First-principles data

compound, system, functional, remark, ¹¹⁵In hyperfine tensor average (Axx + Ayy + Azz)/3 [MHz], ¹¹⁵In hyperfine coupling tensor principal component (smallest in magnitude) [MHz], intermediate-magnitude principal value of the ¹¹⁵In hyperfine tensor [MHz], largest-magnitude principal value of the ¹¹⁵In hyperfine tensor [MHz]
amorphous form of InGaZnO4, "In atom (neighbours O at 2.02, 2.02, 2.10 and 2.21 Å; H at 2.12 Å; nearest metal Zn at 2.93 Å; 2.12 Å from the defect) at an O vacancy holding two H (charge +1; as two H on metals; the missing O was bonded to 2 In, 1 Ga and 1 Zn; nearest metals In at 2.1 Å, Zn at 2.2 Å, Ga at 2.3 Å, In at 2.7 Å and Zn at 3.1 Å)", LAK on r2SCAN geometries, a learned potential made the glass; the structure isn't a minimum in HSE06; the isotropic part lacks core polarization; this form is never the stable one in HSE06, -132, -117, -138, -141
amorphous InGaZnO_x (In/Ga/Zn molar ratio 2/3/1), "In atom (neighbours O at 2.10, 2.15, 2.18, 2.18, 2.25 and 2.39 Å; nearest metal Ga at 3.07 Å; 4.1 Å from the defect) at an O vacancy holding one H (charge 0; as H on metal; the missing O was bonded to 1 In and 2 Ga; nearest metals In at 2.0 Å, Zn at 2.2 Å, In at 3.1 Å, Ga at 3.2 Å and Ga at 3.2 Å)", r2SCAN meta-GGA, not checked against measurements; a learned potential made the glass; this method's Ga and In couplings were 30 to 70% too small in two measured radicals; the isotropic part lacks core polarization; this form is never the stable one in HSE06, 247, 242, 243, 257
amorphous In-Ga-Zn oxide (In:Ga:Zn = 2:1:3), "In atom (neighbours O at 2.15, 2.20, 2.20 and 2.30 Å; nearest metal Zn at 2.64 Å; 3.83 Å from the defect) with the most spin in its sphere at an O vacancy (charge +1; the missing O was bonded to 3 In and 1 Zn; nearest metals In at 2.3 Å, In at 2.4 Å, Zn at 2.5 Å, In at 2.8 Å and Ga at 3.0 Å)", LAK on r2SCAN geometries, not checked against measurements; a learned potential made the glass; the isotropic part lacks core polarization; this form is never the stable one in HSE06, 4999, 4885, 4885, 5227
a-InZnO (In:Zn = 1:1), "In atom (neighbours O at 2.16, 2.19, 2.22, 2.22, 2.25 and 2.31 Å; nearest metal Zn at 3.33 Å; 5.82 Å from the defect) at an O vacancy (charge +1; the missing O was bonded to 4 In; nearest metals In at 1.9 Å, In at 2.2 Å, In at 2.7 Å, In at 2.7 Å and Zn at 3.1 Å)", HSE06 on r2SCAN geometries, not checked against measurements; a learned potential made the glass; it may ionize in a larger cell; this method's Ga and In couplings were 30 to 70% too small in two measured radicals; the isotropic part lacks core polarization; this form is never the stable one in HSE06, 97.0, 95.0, 96.0, 100
amorphous InGaZnO_x (In/Ga/Zn molar ratio 4/2/3), "In atom (neighbours O at 2.08, 2.12, 2.24, 2.26, 2.27 and 2.35 Å; nearest metal In at 2.89 Å; 5.55 Å from the defect) at an O vacancy holding one H (charge 0; as H on metal; the missing O was bonded to 2 In and 1 Zn; nearest metals In at 1.8 Å, Zn at 2.0 Å, In at 2.2 Å, In at 3.5 Å and Ga at 3.5 Å)", HSE06 on r2SCAN geometries, not checked against measurements; a learned potential made the glass; it may ionize in a larger cell; this method's Ga and In couplings were 30 to 70% too small in two measured radicals; the isotropic part lacks core polarization; this form is never the stable one in HSE06, 51.3, 48.8, 49.2, 55.8
amorphous InGaZnO_x (In/Ga/Zn molar ratio 4/1/1), "In atom (neighbours O at 2.06, 2.07, 2.12 and 2.22 Å; nearest metal Ga at 2.98 Å; 1.81 Å from the defect) with the most spin in its sphere at an O vacancy (charge +1; the missing O was bonded to 4 In; nearest metals In at 1.8 Å, In at 2.1 Å, In at 2.2 Å, In at 2.6 Å and In at 3.6 Å)", LAK on r2SCAN geometries, not checked against measurements; a learned potential made the glass; the isotropic part lacks core polarization; this form is never the stable one in HSE06, 1907, 1837, 1840, 2043
a-InGaO (In:Ga = 1:1), "In atom (neighbours O at 2.05, 2.08, 2.14, 2.15 and 2.44 Å; nearest metal In at 3.19 Å; 3.5 Å from the defect) at an O vacancy (charge +1; the missing O was bonded to 1 In and 2 Ga; nearest metals Ga at 1.7 Å, Ga at 2.0 Å, In at 2.3 Å, In at 3.5 Å and In at 3.5 Å)", r2SCAN meta-GGA, not checked against measurements; a learned potential made the glass; this method's Ga and In couplings were 30 to 70% too small in two measured radicals; the isotropic part lacks core polarization; this form is never the stable one in HSE06, 73.4, 71.3, 71.8, 77.0
a-InGaO (In:Ga = 1:2), "In atom (neighbours O at 2.12, 2.12, 2.13, 2.17, 2.39 and 2.47 Å; nearest metal Ga at 3.19 Å; 4.44 Å from the defect) at an O vacancy (charge +1; the missing O was bonded to 3 Ga; nearest metals Ga at 1.6 Å, Ga at 1.9 Å, Ga at 2.2 Å, In at 3.2 Å and Ga at 3.7 Å)", LAK on r2SCAN geometries, not checked against measurements; a learned potential made the glass; the isotropic part lacks core polarization; this form is never the stable one in HSE06, 139, 135, 135, 147
amorphous In-Ga-Zn oxide (In:Ga:Zn = 3:1:1), "In atom (neighbours O at 2.13, 2.14, 2.15, 2.18, 2.31 and 2.31 Å; nearest metal In at 3.19 Å; 4.79 Å from the defect) at an O vacancy (charge +1; the missing O was bonded to 4 In; nearest metals In at 1.9 Å, In at 2.1 Å, In at 2.3 Å, In at 2.8 Å and Zn at 3.8 Å)", LAK on r2SCAN geometries, not checked against measurements; a learned potential made the glass; the structure isn't a minimum in HSE06; the isotropic part lacks core polarization; this form is never the stable one in HSE06, 45.3, 42.5, 42.9, 50.5
amorphous InGaZnO_x (In/Ga/Zn molar ratio 2/1/1), "In atom (neighbours O at 2.04, 2.11, 2.13 and 2.13 Å; H at 1.86 Å; nearest metal In at 3.27 Å; 1.86 Å from the defect) at interstitial H (charge 0; as H on metal; nearest metals In at 1.9 Å, Ga at 2.5 Å, In at 3.0 Å, Zn at 3.2 Å and In at 3.3 Å)", HSE06 on r2SCAN geometries, a learned potential made the glass; the structure isn't a minimum in HSE06; this method's Ga and In couplings were 30 to 70% too small in two measured radicals; the isotropic part lacks core polarization; this form is never the stable one in HSE06, -710, -635, -742, -753
amorphous InGaZnO_x (In/Ga/Zn molar ratio 1/3/2), "In atom (neighbours O at 2.03, 2.16, 2.28 and 2.40 Å; nearest metal Ga at 3.04 Å; 1.73 Å from the defect) with the most spin in its sphere at an O vacancy holding one H (charge 0; as H on metal; the missing O was bonded to 2 In and 1 Ga; nearest metals In at 1.7 Å, In at 2.0 Å, Ga at 2.2 Å, Zn at 3.4 Å and Zn at 3.5 Å)", HSE06 on r2SCAN geometries, not checked against measurements; a learned potential made the glass; this method's Ga and In couplings were 30 to 70% too small in two measured radicals; the isotropic part lacks core polarization; this form is never the stable one in HSE06, 4761, 4667, 4670, 4948
amorphous InGaZnO_x (In/Ga/Zn molar ratio 1/1/2), "In atom (neighbours O at 2.06, 2.07, 2.07 and 2.07 Å; nearest metal Zn at 3.12 Å; 2.58 Å from the defect) at an O vacancy (charge +1; the missing O was bonded to 2 In and 1 Ga; nearest metals In at 2.1 Å, Ga at 2.5 Å, In at 2.6 Å, Zn at 3.1 Å and In at 4.0 Å)", HSE06 on r2SCAN geometries, not checked against measurements; a learned potential made the glass; this method's Ga and In couplings were 30 to 70% too small in two measured radicals; the isotropic part lacks core polarization; this form is never the stable one in HSE06, 174, 157, 158, 208
amorphous InGaZnO_x (In/Ga/Zn molar ratio 5/1/3), "In atom (neighbours O at 2.12, 2.13, 2.16, 2.18, 2.23 and 2.39 Å; nearest metal In at 3.08 Å; 4.46 Å from the defect) at an O vacancy (charge +1; the missing O was bonded to 3 In and 1 Zn; nearest metals In at 1.9 Å, In at 2.1 Å, In at 2.7 Å, Zn at 2.7 Å and In at 3.6 Å)", HSE06 on r2SCAN geometries, not checked against measurements; a learned potential made the glass; it may ionize in a larger cell; this method's Ga and In couplings were 30 to 70% too small in two measured radicals; the isotropic part lacks core polarization; this form is never the stable one in HSE06, 46.5, 44.6, 45.1, 49.7
amorphous InGaZnO_x (In/Ga/Zn molar ratio 3/2/1), "In atom (neighbours O at 2.10, 2.11, 2.12, 2.14 and 2.23 Å; nearest metal Ga at 3.05 Å; 2.47 Å from the defect) at interstitial H (charge 0; as H on metal; nearest metals Ga at 1.9 Å, In at 2.4 Å, In at 2.5 Å, In at 2.6 Å and Ga at 2.9 Å)", LAK on r2SCAN geometries, a learned potential made the glass; the isotropic part lacks core polarization; this form is never the stable one in HSE06, -123, -120, -123, -125
amorphous In-Ga-Zn oxide (In:Ga:Zn = 5:1:6), "In atom (neighbours O at 2.08, 2.13, 2.15, 2.15, 2.26 and 2.37 Å; nearest metal Zn at 3.03 Å; 3.13 Å from the defect) at interstitial H (charge 0; as H on metal; nearest metals Zn at 1.7 Å, In at 2.5 Å, Zn at 3.1 Å, In at 3.1 Å and In at 3.3 Å)", HSE06 on r2SCAN geometries, a learned potential made the glass; the structure isn't a minimum in HSE06; this method's Ga and In couplings were 30 to 70% too small in two measured radicals; the isotropic part lacks core polarization; this form is never the stable one in HSE06, -44.6, -43.6, -44.0, -46.3
amorphous InGaZnO_x (In/Ga/Zn molar ratio 1/3/6), "In atom (neighbours O at 2.07, 2.13, 2.23, 2.25, 2.26 and 2.27 Å; nearest metal Ga at 3.06 Å; 4.51 Å from the defect) at an O vacancy (charge +1; the missing O was bonded to 1 Ga and 3 Zn; nearest metals Ga at 1.8 Å, Zn at 1.9 Å, Zn at 2.1 Å, Zn at 2.6 Å and Ga at 3.1 Å)", LAK on r2SCAN geometries, not checked against measurements; a learned potential made the glass; the isotropic part lacks core polarization; this form is never the stable one in HSE06, 91.0, 87.0, 87.0, 98.0
amorphous InGaZnO_x (In/Ga/Zn molar ratio 3/1/2), "In atom (neighbours O at 2.12, 2.17, 2.18, 2.22, 2.29 and 2.56 Å; nearest metal Zn at 3.09 Å; 3.07 Å from the defect) at interstitial H (charge 0; as H on metal; nearest metals In at 2.4 Å, Zn at 2.7 Å, Zn at 2.8 Å, Zn at 3.0 Å and In at 3.1 Å)", LAK on r2SCAN geometries, a learned potential made the glass; the structure isn't a minimum in HSE06; the isotropic part lacks core polarization; this form is never the stable one in HSE06, -28.0, -27.1, -27.8, -29.0
a-InGaO (In:Ga = 1:5), "In atom (neighbours O at 2.06, 2.09, 2.14, 2.19, 2.34 and 2.45 Å; nearest metal Ga at 3.17 Å; 5.13 Å from the defect) at an O vacancy (charge +1; the missing O was bonded to 3 Ga; nearest metals Ga at 1.7 Å, Ga at 1.9 Å, Ga at 2.2 Å, Ga at 3.4 Å and Ga at 3.5 Å)", LAK on r2SCAN geometries, not checked against measurements; a learned potential made the glass; the isotropic part lacks core polarization; this form is never the stable one in HSE06, 69.1, 67.5, 67.6, 72.1
a-InZnO (In:Zn = 2:1), "In atom (neighbours O at 2.13, 2.13, 2.17, 2.21, 2.23 and 2.45 Å; nearest metal In at 3.13 Å; 2.57 Å from the defect) at interstitial H (charge 0; as H on metal; nearest metals Zn at 1.8 Å, Zn at 1.9 Å, Zn at 2.4 Å, In at 2.6 Å and In at 2.9 Å)", HSE06 on r2SCAN geometries, a learned potential made the glass; the structure isn't a minimum in HSE06; this method's Ga and In couplings were 30 to 70% too small in two measured radicals; the isotropic part lacks core polarization; this form is never the stable one in HSE06, -54.9, -52.2, -55.4, -57.1
a-InZnO (In:Zn = 1:3), "In atom (neighbours O at 2.07, 2.16, 2.19, 2.21 and 2.24 Å; nearest metal Zn at 2.93 Å; 2.05 Å from the defect) at an O vacancy (charge +1; the missing O was bonded to 1 In and 3 Zn; nearest metals Zn at 1.6 Å, In at 2.1 Å, Zn at 2.1 Å, Zn at 2.5 Å and Zn at 3.1 Å)", r2SCAN meta-GGA, not checked against measurements; a learned potential made the glass; it may ionize in a larger cell; this method's Ga and In couplings were 30 to 70% too small in two measured radicals; the isotropic part lacks core polarization; this form is never the stable one in HSE06, 271, 263, 265, 284
amorphous InGaZnO_x (In/Ga/Zn molar ratio 1/4/1), "In atom (neighbours O at 2.07, 2.08, 2.12, 2.20 and 2.31 Å; nearest metal Zn at 2.89 Å; 4.87 Å from the defect) at an O vacancy (charge +1; the missing O was bonded to 1 In and 2 Ga; nearest metals Ga at 1.7 Å, In at 2.2 Å, Ga at 2.7 Å, In at 3.4 Å and Ga at 3.4 Å)", HSE06 on r2SCAN geometries, not checked against measurements; a learned potential made the glass; this method's Ga and In couplings were 30 to 70% too small in two measured radicals; the isotropic part lacks core polarization; this form is never the stable one in HSE06, 61.5, 60.8, 60.9, 62.6
amorphous InGaZnO_x (In/Ga/Zn molar ratio 2/1/2), "In atom (neighbours O at 2.02, 2.03, 2.14 and 2.22 Å; nearest metal Zn at 2.97 Å; 2.06 Å from the defect) at an O vacancy (charge +1; the missing O was bonded to 1 In, 1 Ga and 1 Zn; nearest metals Ga at 1.7 Å, Zn at 1.9 Å, In at 2.1 Å, Zn at 3.3 Å and In at 3.4 Å)", r2SCAN meta-GGA, not checked against measurements; a learned potential made the glass; this method's Ga and In couplings were 30 to 70% too small in two measured radicals; the isotropic part lacks core polarization; this form is never the stable one in HSE06, 518, 485, 486, 585
amorphous InGaZnO_x (In/Ga/Zn molar ratio 10/1/1), "In atom (neighbours O at 2.10, 2.10, 2.10 and 2.10 Å; nearest metal Ga at 3.26 Å; 3.96 Å from the defect) at an O vacancy holding one H (charge 0; as H on metal; the missing O was bonded to 3 In; nearest metals In at 2.1 Å, In at 2.1 Å, In at 3.1 Å, In at 3.7 Å and Ga at 3.7 Å)", LAK on r2SCAN geometries, not checked against measurements; a learned potential made the glass; it may ionize in a larger cell; the isotropic part lacks core polarization; this form is never the stable one in HSE06, 141, 140, 141, 144
amorphous InGaZnO_x (In/Ga/Zn molar ratio 1/2/1), "In atom (neighbours O at 2.04, 2.10, 2.15, 2.16 and 2.20 Å; nearest metal Ga at 3.01 Å; 3.77 Å from the defect) at an O vacancy (charge +1; the missing O was bonded to 1 Ga and 3 Zn; nearest metals Zn at 1.8 Å, Zn at 1.8 Å, Zn at 2.1 Å, Ga at 2.7 Å and In at 3.5 Å)", HSE06 on r2SCAN geometries, not checked against measurements; a learned potential made the glass; it may ionize in a larger cell; this method's Ga and In couplings were 30 to 70% too small in two measured radicals; the isotropic part lacks core polarization; this form is never the stable one in HSE06, 95.0, 95.0, 95.0, 96.0